Computed values

## monoclinic InGa7N8 (indium gallium nitride) in Cm, antisite In on the Ga sublattice, 2a site at x = 0.09, y = 0, z = 0.67, in equilibrium with the competing phases the host would decompose into
r2SCAN with HSE06 band edges results
formation energy at the VBM for charge state 0: 0.22 eV

## cubic Mg6TiO8 (magnesium titanium oxide) in Fm-3m, Al incorporated on the Mg sublattice
r2SCAN with HSE06 band edges results
emission linewidth at 300 K for hole capture by the 0 charge state: 0.54 eV

## δ-WN in P-6m2, dilute F solute on N's site
r²SCAN results
dissolution energy at saturation: 3.13 eV
ΔV on adding the solute: 5.8 Å³ per solute atom

## B2 SmCd, (100) slab, Sm-terminated, with Cd beneath
r²SCAN results
WF: 3.05 eV

## zircon-type HfSiO4, F–vacancy pair moving on the O sublattice, +1 charge state
HSE results
migration energy (E_m) for three-dimensional transport: 4.30 eV
highest saddle-point energy for solute jumps: 4.17 eV

## tetragonal ThNBr in P4/nmm, Th self-interstitial
DD-RSH-CAM results
charge-state transition level (0/−) referenced to the VBM: 3.37 eV
charge-state transition level (0/−) under the CBM: 0.78 eV
charge-state transition level (−/2−) referenced to the VBM: 3.75 eV
charge-state transition level (−/2−) under the CBM: 0.41 eV

## monoclinic CuSe2Br in P21/c
r2SCAN+rVV10 results
d_NN(Se–Se): 2.31 Å
NN Cu–Se separation: 2.35 Å
NN Cu–Br separation: 2.42 Å

## Ruddlesden–Popper Sr3Ti2O7, Ti vacancy
HSE results
charge-state transition level (2+/+) referenced to the VBM: 0.85 eV
charge-state transition level (2+/+) under the CBM: 2.61 eV
charge-state transition level (+/0) referenced to the VBM: 0.88 eV
charge-state transition level (+/0) under the CBM: 2.58 eV
charge-state transition level (0/2−) referenced to the VBM: 1.31 eV
charge-state transition level (0/2−) under the CBM: 2.14 eV